{"formula": "dissociative electron ionisation of an isolated SiFClI2 molecule into SiFClI⁺, atomic iodine and 2 outgoing electrons", "xc": "B2GP-PLYP-D3(BJ)//ωB97X-D3(BJ)", "remark": "not checked against measurements", "0 K thermochemical threshold energy [eV]": 10.85}
{"formula": "amorphous InGaZnO4 of low density (5.24 g/cm³)", "case": "O atom (neighbours Zn at 1.95 Å (which has 4 O), Zn at 1.95 Å (4 O), In at 2.16 Å (5 O), In at 2.29 Å (4 O); 4.57 Å from the defect) at an O vacancy holding one H (charge 0; as H on metal; the missing O was bonded to 1 In, 1 Ga and 1 Zn; nearest metals Zn at 1.9 Å, In at 2.3 Å, Ga at 3.2 Å, In at 3.7 Å and In at 3.8 Å)", "xc": "LAK on r2SCAN geometries", "remark": "a learned potential made the glass; it may ionize in a larger cell; this form is never the stable one in HSE06", "s-orbital spin population in the atom's PAW sphere [electrons]": 0.010, "p-electron spin moment of the atom within its PAW sphere [electrons]": 0.008}
{"formula": "Mo deposition on an Mo(110) substrate by thermal ALD with sequential exposures to Mo(CO)6 and then (CH3)2NNH2", "case": "doses: 10 Pa for 2 s then 100 Pa for 10 s, with 5 s purges", "xc": "a mean-field microkinetic model on optB88-vdW//rev-vdW-DF2 (worse than guessing on published processes)", "remark": "this model missed its lab check; the model has no sink for the precursor's carbon, so any that stays limits growth; saturation is unsure, as dense layers rebuild the surface; unlimited, CVD-like growth from an endless supply of gas, with solid C favoured", "net per-cycle Mo growth at 400 °C [atoms/nm²]": 25000}
{"formula": "clean Ru(0001)", "case": "(cyclopentadienyl)tris(dimethylamido)hafnium adsorbed on a full inhibitor layer of trimethoxy(propyl)silane (bound by Si(nPr)(OMe)3 → SiC6H15O3* + ½ H2; 1.9 per nm²), less one molecule per cell,, 1.57 nm² supercell", "xc": "optB88-vdW//r2SCAN+rVV10", "remark": "not checked against measurements", "molecular ΔE_ads (negative for binding) [eV]": -1.78}
{"formula": "otherwise H-covered Ge(001)-2×1", "case": "reaction AsH3(g) → AsH2* + H* (dissociative adsorption) at the two atoms of one dimer (bare Ge and bare Ge), 2.56 nm² cell", "xc": "HSE06-D3(BJ)//r2SCAN+rVV10 with a ωB97M-V cluster correction", "remark": "not checked against measurements", "ΔE_ads before reaction (negative if bound) [eV]": -0.83, "reaction energy from separated reactants to product [eV]": -2.01}
{"formula": "CoSi2", "sg": "Fm-3m", "case": "free-standing 0.61 nm thick (111) film, 6 atomic layers, both faces Si-terminated and cut 0.77 Å above the next Co layer", "xc": "r2SCAN meta-GGA", "remark": "this method missed its lab check on elements' work functions", "work function [eV]": 5.31}
{"formula": "gas-phase CH2(SiH3)2 fragmentation yielding CH2SiH3 and SiH3", "case": "parent molecule: 1,3-disilapropane", "xc": "r2SCAN-D4//ωB97X-D3(BJ)", "remark": "not checked against measurements", "0 K bond dissociation energy [eV]": 3.41}
{"formula": "the aqueous cleavage of the Si-O bond of Si(NH2)2(OH)-OSiH3 (a cluster model of silicon oxynitride) by HF2⁻", "case": "3 further explicit waters, etchant at 1 mol/L, associative path", "xc": "r2SCAN-D4/SMD//B3LYP-D4", "remark": "this method missed its lab check", "G_rel of the 3rd intermediate (adduct, T = 25 °C, zero at isolated reactants) [kJ mol⁻¹]": -46.3, "TS4 Gibbs energy ΔG referenced to the separate reactants at 25 °C (Si–O bond rupture) [kJ mol⁻¹]": 20.5, "G_rel of the product complex (25 °C, reference: infinitely separated reactants) [kJ mol⁻¹]": -42.6}
{"formula": "ZrCu5", "sg": "F-43m, No. 216", "case": "cell and coordinates from the r²SCAN meta-GGA", "xc": "HSE06 hybrid DFT", "ρ₀ × λ, isotropic constant electron mean free path [×10⁻¹⁶ Ω m²]": 11.0}
{"formula": "the gas-phase dissociative ionization e⁻ + IrF → Ir⁺ + F + 2 e⁻", "xc": "B2GP-PLYP-D3(BJ)//ωB97X-D3(BJ)", "remark": "not checked against measurements; includes a large, rough spin-orbit shift; a ground state's spin is unsure", "0 K thermochemical threshold energy [eV]": 12.80}
{"formula": "4H-SiC", "sg": "P63mc", "case": "interstitial Fe, 4H polytype, charge 0, spin 1, about C3v symmetry, nucleus: C with 4 Si at 1.81 to 1.96 Å and 1 Fe at 2.05 Å, 2.05 Å from the atom with the most spin, mean of 3 alike", "xc": "HSE06 hybrid DFT", "isotropic HFCC for ¹³C [MHz]": -1.48, "¹³C anisotropic hyperfine parameter b (A∥ = a + 2b) [MHz]": 1.62, "site spin magnetisation (Voronoi-cell integration) [electrons]": 0.006, "atomic p spin population ρp (PAW sphere) [electrons]": 0.004}
{"formula": "AlH(CH3)2 + SiH2Cl2 → Al(SiHCl2)(CH3)2 + H2 (silylation, gas phase)", "xc": "r2SCAN-D4//ωB97X-D3(BJ)", "remark": "not checked against measurements", "activation enthalpy at 298 K relative to the separated reactants on the singlet surface [kJ mol⁻¹]": 72.6}
{"formula": "indium antimonide", "case": "Zr substituting for In (Zr_In)", "xc": "r2SCAN+rVV10 with HSE06 band edges", "remark": "this method missed its lab check", "highest stable charge state [e]": 1, "lowest stable net charge [e]": 0.00}
{"formula": "STO", "sg": "Pm-3m, No. 221", "case": "cubic perovskite-type, shear loading on the (001)[100] system, other σij = 0", "xc": "r2SCAN meta-GGA", "remark": "this method missed its lab check; in r2SCAN the structure is unstable, or nearly so, even before it's strained; earlier instabilities weren't tested", "theoretical shear strength at the first true-stress peak [GPa]": 32.1}
{"formula": "AlN (wurtzite), Mg content 8.33% and Hf content 8.33% of cation sites", "case": "(0001) monodomain film, in-plane biaxial strain -1%, a single quasi-random Al40Mg4Hf4N48 configuration", "xc": "DFT-LDA", "remark": "the same calculation in r2SCAN+rVV10 missed its lab check", "substrate-clamped piezoelectric constant d33,f in the out-of-plane direction [pm/V]": 5.74}
{"formula": "hybrid organosilica glass (SiCOH) with CH2 substituted for one in four bridging oxygens (simulation cell Si32C16O48H32)", "case": "reaction Si-C + HF → Si-F + H-C of one molecule with one Si-C bond, reactant complex at a single typical site: bond length 1.86 Å, Si under attack with 2 O and 2 C neighbors, departing C with 2 H and 2 Si neighbors at 107°, 110° and 115° to the bond", "xc": "r2SCAN+rVV10", "remark": "the glass is a bond-switching model", "Si–C distance (attacked atom to leaving atom) [angstrom]": 1.86, "distance of the molecule's fluorine atom from the attacked silicon atom [angstrom]": 4.58, "F(molecule)–H(transferred) distance [angstrom]": 0.97, "C···H distance (leaving atom to transferred atom) [angstrom]": 2.98}
{"formula": "Rh", "sg": "Fm-3m", "case": "free-standing 0.43 nm diameter [111] nanowire, 7 atoms per repeat", "xc": "RPBE on rescaled r2SCAN geometries", "remark": "functionals differ widely on its moments; another spin state competes", "DOS at EF [states/(eV atom)]": 3.66}
{"formula": "C7H6NO4⁺(aq)", "case": "singlet, protonated at carboxyl O ×2 and ring N; ligand, in any protonation state: dipicolinate", "xc": "B3LYP-D4/C-PCM with 12 explicit outer waters", "mean count of donated hydrogen bonds to outer-sphere water": 3, "average number of H-bonds accepted from outer-shell waters": 2}
{"formula": "oxygen vacancy (V_O) close to the interface between amorphous HfO2 and amorphous In2O3", "case": "0.5 Å deep in the a-In2O3 layer measured from interface 2, bonded to 1 Hf and 2 In", "xc": "HISS", "remark": "one site in one model; a nearby site is lower; a lower state of another sort isn't counted; not converged with the cell's size; a lower structure may be missing; the same calculation in HSE06 missed its lab check", "effective electron correlation energy, U_eff, of the defect in charge state +1 [eV]": -0.83}
{"formula": "Hf in place of one Ta atom 1.2 Å below the Si-terminated TaSi2(10-12) surface", "xc": "BEEF-vdW on rescaled rev-vdW-DF2 geometries", "remark": "the same calculation in rev-vdW-DF2 missed its lab check on pure metals", "E_sub (Hf replacing Ta, solid Hf and Ta as references) [eV]": -0.31, "seg. energy (ref. like site at depth 4.2 Å, negative favors this site) [eV]": -0.37}
{"formula": "Cu(100) bearing 1.0 terrace Br per nm²", "case": "etch step *CuBr + *Br → CuBr2(g) (the Cu is an adatom, and takes Br from the terrace), 1.01 nm² surface cell", "xc": "RPBE//r2SCAN+rVV10", "remark": "not checked against measurements", "reaction energy excluding product desorption [eV]": 0.10}
{"formula": "gaseous SH(OMe)", "case": "name: hydrido(methoxo)sulfur", "xc": "B2GP-PLYP-D3(BJ)//ωB97X-D3(BJ)", "remark": "not checked against measurements", "IE_v [eV]": 9.50, "IP_ad [eV]": 8.75, "adiabatic electron affinity EA_ad [eV]": 0.24, "anion vertical electron detachment energy (VEDE) [eV]": 2.42}
{"formula": "Pt2Al3", "sg": "P-3m1, No. 164", "case": "Pt_Al–V_Al defect complex", "xc": "RPBE + transition-state theory with r2SCAN vibrations", "remark": "the same calculation in r2SCAN missed its lab check on diffusion in compounds; its lowest form is 2 × Al vacancy plus Pt interstitial; a lower path may exist", "log₁₀ of the defect's own diffusivity parallel to c (cm²/s, not multiplied by defect concentration) at 300 °C": -11.7}
{"formula": "B19 MoIr", "sg": "Pmma", "case": "(011) top surface, current in that plane and perpendicular to [100], single crystal with fully diffuse surfaces", "xc": "r2SCAN + a Boltzmann size-effect model", "remark": "not checked against measurements; its bulk resistivity comes from a calculation that missed its lab check; the phonons aren't converged", "resistivity of a 5 nm wide square wire at 295 K [μΩ cm]": 26.1, "resistivity of a 10 nm wide square wire at 295 K [μΩ cm]": 18.6, "resistivity of a 20 nm wide square wire at 295 K [μΩ cm]": 14.9}
{"formula": "w-GaN:(Be,O) with Be substituting 8.33% of cations and O substituting 8.33% of anions", "case": "no applied stress, one SQS realization with cell contents Ga44Be4N44O4", "xc": "r2SCAN+rVV10", "remark": "not checked against measurements", "a-axis lattice constant [angstrom]": 3.152, "lattice constant c [angstrom]": 5.121}
{"formula": "gas-phase ion-pair formation e⁻ + SnMe3(CH2SiMe3) → SnMe2(CH2SiMe3)⁺ + CH3⁻ + e⁻", "xc": "PBE0-D3(BJ)//ωB97X-D3(BJ)", "remark": "not checked against measurements", "0 K thermochemical threshold energy [eV]": 8.89}
{"formula": "outward diffusion of C at the Ru/Si-terminated CsCl-type RuSi(110) surface", "case": "1.4 C atoms/nm², from the lowest-energy site at a depth of 2.15–4.3 Å to the lowest-energy site within 2.15 Å below the surface", "xc": "RPBE on rescaled rev-vdW-DF2 geometries", "remark": "not checked against measurements", "overall energy barrier without zero-point correction [eV]": 1.81}
{"formula": "monoclinic Hf0.5Zr0.5O2 (P21/c) missing 3.12% of its O atoms, with the resulting vacancies uncompensated", "case": "no applied stress, one SQS realization with cell contents Hf16Zr16O62", "xc": "DFT-LDA", "remark": "not checked against measurements", "total energy difference with respect to the polar Pca2_1 polymorph [meV per formula unit]": -31.5}
{"formula": "indium phosphide", "case": "vacancy–H complex (V_P–H_i), charge 0, atom: In with 1 H at 2.01 Å and 3 P at 2.53 to 2.60 Å, 2.0 Å from the defect", "xc": "r2SCAN meta-GGA", "remark": "the vacancy's electrons may be shared out unevenly", "ground-state q_Bader(In) [e]": 0.83, "defect-induced change in the Bader charge on indium [e]": 0.01}
{"formula": "CCHCHCHCC adsorbed on Al-terminated Al3Ti(110)", "xc": "optB88-vdW//rev-vdW-DF2", "remark": "the same calculation in rev-vdW-DF2 missed its lab check", "formation energy with CH4(g) and H2(g) as reference states [eV]": 8.00}
{"formula": "the aqueous cleavage of the Si-N bond of Si(CH3)3-NHSiH3 (a cluster model of SiCN) by HF2⁻", "case": "3 further explicit waters, etchant at 1 mol/L, associative path", "xc": "ωB97M-V/SMD//B3LYP-D4", "remark": "this method missed its lab check; ωB97M-V's Si-N barriers are far below those from measured etch rates", "Δ‡G at 25 °C (greatest increase from the reactants or any preceding local minimum) [kJ mol⁻¹]": 76.6, "log10 k (Eyring, per bond, k in s⁻¹, 25 °C, 1 M etchant)": -0.6, "log_10 of the per-bond second-order Eyring rate constant (M⁻¹ s⁻¹) at 25 °C in the dilute limit": -0.6}
{"formula": "RuCp2 adsorbed on hydroxylated wurtzite ZnO(10-10), with 3.0 terminal OH, 3.0 bridging OH and 3.0 H2O per nm²", "case": "undissociated, 0.75 molecules/nm²", "xc": "RPBE-D3//r2SCAN+rVV10", "remark": "not checked against measurements", "adsorbate binding energy Eb (more negative = stronger binding) [eV]": -0.70}